## diffusion of F in the plane of the coincidence interface of Ir(111) with Si-terminated 3C-SiC(111), 4:3 surface unit cells, twist angle 30°, in-plane strain in SiC of 1.9% and 1.9%
DFT (r2SCAN) results
remark: this method missed its lab check; an idealized interface
segregation energy relative to the most stable site in bulk Ir (negative = favourable): -2.62 eV